Computed values

Zr$_{60}$Si$_{40}$ glass (at.%)
functional: r2SCAN
remark: a learned potential made the glass
density: 5.654 g/cm³
mean coordination: 11.8
mean bond length: 3.017 Å
formation energy: -0.624 eV/atom

amorphous Hf37Ta34Zr29 oxide
functional: r2SCAN+rVV10
remark: a learned potential made the glass
density: 7.731 g/cm³
Young's modulus: 126 GPa
mean coordination of the cations: 6.27
mean bond length: 2.071 Å
formation energy: -3.45 eV/atom

Si$_{0.59}$Al$_{0.35}$Y$_{0.06}$O$_{1.093}$N$_{0.468}$ glass
functional: r2SCAN+rVV10
remark: a learned potential made the glass
density: 2.970 g/cm³
Young's modulus: 136 GPa
mean coordination of the cations: 4.21
mean bond length: 1.784 Å
formation energy: -2.46 eV/atom

amorphous P5Te50Se45
functional: r2SCAN+rVV10
remark: a learned potential made the glass
density: 5.093 g/cm³
Young's modulus: 18.4 GPa
mean coordination: 2.23
mean bond length: 2.603 Å
formation energy: 0.0902 eV/atom

(SiO$_{2}$)$_{0.667}$(La$_{2}$O$_{3}$)$_{0.26}$(P$_{2}$O$_{5}$)$_{0.073}$ glass
functional: r2SCAN+rVV10
remark: a learned potential made the glass
density: 4.171 g/cm³
Young's modulus: 72.8 GPa
mean coordination of the cations: 5.34
mean bond length: 2.107 Å
formation energy: -3.27 eV/atom

Si$_{0.54}$Al$_{0.46}$O$_{0.795}$N$_{0.65}$ glass
functional: r2SCAN+rVV10
remark: a learned potential made the glass
density: 2.950 g/cm³
Young's modulus: 170 GPa
mean coordination of the cations: 4.12
mean bond length: 1.762 Å
formation energy: -2.15 eV/atom

Mo$_{50}$B$_{40}$N$_{10}$ glass (at.%)
functional: r2SCAN
remark: a learned potential made the glass
density: 8.057 g/cm³
mean coordination: 10.2
mean bond length: 2.469 Å
formation energy: -0.129 eV/atom

Si$_{0.61}$Y$_{0.39}$O$_{0.722}$N$_{0.722}$ glass
functional: r2SCAN+rVV10
remark: a learned potential made the glass
density: 3.906 g/cm³
Young's modulus: 135 GPa
mean coordination of the cations: 4.88
mean bond length: 2.031 Å
formation energy: -2.34 eV/atom

glassy Zr$_{54}$Ni$_{46}$ (at.%)
functional: r2SCAN
remark: a learned potential made the glass
density: 7.424 g/cm³
mean coordination: 12.2
mean bond length: 2.903 Å
formation energy: -0.285 eV/atom

amorphous Ge28S40Te32
functional: r2SCAN+rVV10
remark: a learned potential made the glass
density: 3.968 g/cm³
Young's modulus: 18.3 GPa
mean coordination: 2.57
mean bond length: 2.406 Å
formation energy: -0.140 eV/atom

amorphous Si0.43La0.24Nb0.19Al0.14O1.9
functional: r2SCAN+rVV10
remark: a learned potential made the glass
density: 4.002 g/cm³
Young's modulus: 73.3 GPa
mean coordination of the cations: 5.15
mean bond length: 2.023 Å
formation energy: -3.19 eV/atom

(SiO$_{2}$)$_{0.822}$(K$_{2}$O)$_{0.111}$(ZrO$_{2}$)$_{0.067}$ glass
functional: r2SCAN+rVV10
remark: a learned potential made the glass
density: 2.378 g/cm³
Young's modulus: 48.1 GPa
mean coordination of the cations: 4.69
mean bond length: 2.049 Å
formation energy: -2.94 eV/atom

(Al$_{2}$O$_{3}$)$_{0.676}$(B$_{2}$O$_{3}$)$_{0.229}$(TiO$_{2}$)$_{0.095}$ glass
functional: r2SCAN+rVV10
remark: a learned potential made the glass
density: 2.976 g/cm³
Young's modulus: 131 GPa
mean coordination of the cations: 4.36
mean bond length: 1.750 Å
formation energy: -3.04 eV/atom

(ZnO)$_{0.5}$(GeO$_{2}$)$_{0.29}$(WO$_{3}$)$_{0.16}$(SiO$_{2}$)$_{0.05}$ glass
functional: r2SCAN+rVV10
remark: a learned potential made the glass
density: 5.173 g/cm³
Young's modulus: 60.9 GPa
mean coordination of the cations: 4.40
mean bond length: 1.878 Å
formation energy: -1.88 eV/atom

(SiO$_{2}$)$_{0.5}$(BaO)$_{0.35}$(TiO$_{2}$)$_{0.15}$ glass
functional: r2SCAN+rVV10
remark: a learned potential made the glass
density: 3.913 g/cm³
Young's modulus: 56.9 GPa
mean coordination of the cations: 5.44
mean bond length: 2.245 Å
formation energy: -3.19 eV/atom

Ga$_{15}$Ag$_{10}$Si$_{25}$S$_{50}$ glass (at.%)
functional: r2SCAN+rVV10
remark: a learned potential made the glass
density: 3.312 g/cm³
Young's modulus: 43.5 GPa
mean coordination: 3.37
mean bond length: 2.337 Å
formation energy: -0.434 eV/atom

Ga$_{2}$O$_{3}$ glass
functional: r2SCAN+rVV10
remark: a learned potential made the glass
density: 5.257 g/cm³
Young's modulus: 115 GPa
mean coordination of the cations: 4.60
mean bond length: 1.892 Å
formation energy: -2.00 eV/atom

amorphous Hf66Al19Zr15 oxynitride with 50% N
functional: r2SCAN+rVV10
remark: a learned potential made the glass
density: 8.442 g/cm³
Young's modulus: 174 GPa
mean coordination of the cations: 5.63
mean bond length: 2.103 Å
formation energy: -2.60 eV/atom

amorphous Ta57Bi43 oxide
functional: r2SCAN+rVV10
remark: a learned potential made the glass
density: 8.286 g/cm³
Young's modulus: 69.7 GPa
mean coordination of the cations: 5.78
mean bond length: 2.132 Å
formation energy: -2.46 eV/atom

(B$_{2}$O$_{3}$)$_{0.68}$(Na$_{2}$O)$_{0.17}$(P$_{2}$O$_{5}$)$_{0.15}$ glass
functional: r2SCAN+rVV10
remark: a learned potential made the glass
density: 2.215 g/cm³
Young's modulus: 42.6 GPa
mean coordination of the cations: 3.82
mean bond length: 1.687 Å
formation energy: -2.49 eV/atom

glassy Fe$_{66}$Co$_{22}$B$_{12}$ (at.%)
functional: r2SCAN
remark: a learned potential made the glass
density: 7.729 g/cm³
mean coordination: 12.6
mean bond length: 2.505 Å
formation energy: 0.0414 eV/atom

amorphous Fe72Nb16B12
functional: r2SCAN
remark: a learned potential made the glass
density: 7.730 g/cm³
mean coordination: 12.3
mean bond length: 2.580 Å
formation energy: 0.0688 eV/atom

glassy Co$_{80}$B$_{14}$C$_{6}$ (at.%)
functional: r2SCAN
remark: a learned potential made the glass
density: 8.390 g/cm³
mean coordination: 11.9
mean bond length: 2.399 Å
formation energy: 0.116 eV/atom

amorphous Zn67Ge28Al5 oxide
functional: r2SCAN+rVV10
remark: a learned potential made the glass
density: 5.034 g/cm³
Young's modulus: 92.5 GPa
mean coordination of the cations: 4.36
mean bond length: 1.923 Å
formation energy: -1.73 eV/atom

amorphous Al47Mg29Ta24 oxide
functional: a learned potential
density: 4.665 g/cm³
number density: 82.20 atoms/nm³
mean coordination of the cations: 4.918

Ge$_{23}$Sb$_{29}$Te$_{9}$S$_{39}$ glass (at.%)
functional: r2SCAN+rVV10
remark: a learned potential made the glass
density: 4.470 g/cm³
Young's modulus: 25.2 GPa
mean coordination: 2.79
mean bond length: 2.524 Å
formation energy: -0.111 eV/atom

amorphous Ge5Se66Te29
functional: r2SCAN+rVV10
remark: a learned potential made the glass
density: 4.767 g/cm³
Young's modulus: 14.1 GPa
mean coordination: 2.19
mean bond length: 2.505 Å
formation energy: 0.0535 eV/atom

amorphous B40Mo34W16Ti10
functional: r2SCAN
remark: a learned potential made the glass
density: 9.773 g/cm³
mean bond length: 2.570 Å
formation energy: -0.133 eV/atom

(Ta$_{2}$O$_{5}$)$_{0.7}$(La$_{2}$O$_{3}$)$_{0.3}$ glass
functional: r2SCAN+rVV10
remark: a learned potential made the glass
density: 7.524 g/cm³
Young's modulus: 93.8 GPa
mean coordination of the cations: 6.32
mean bond length: 2.167 Å
formation energy: -3.29 eV/atom

(La$_{2}$O$_{3}$)$_{0.786}$(SiO$_{2}$)$_{0.214}$ glass
functional: r2SCAN+rVV10
remark: a learned potential made the glass
density: 5.960 g/cm³
Young's modulus: 76.7 GPa
mean coordination of the cations: 6.27
mean bond length: 2.401 Å
formation energy: -3.62 eV/atom

Zr$_{60}$B$_{40}$ glass (at.%)
functional: r2SCAN
remark: a learned potential made the glass
density: 6.033 g/cm³
mean coordination: 11.1
mean bond length: 2.813 Å
formation energy: -0.329 eV/atom

Ge$_{33}$Si$_{17}$Te$_{20}$Se$_{30}$ glass (at.%)
functional: r2SCAN+rVV10
remark: a learned potential made the glass
density: 4.474 g/cm³
Young's modulus: 28.1 GPa
mean coordination: 2.98
mean bond length: 2.493 Å
formation energy: -0.0886 eV/atom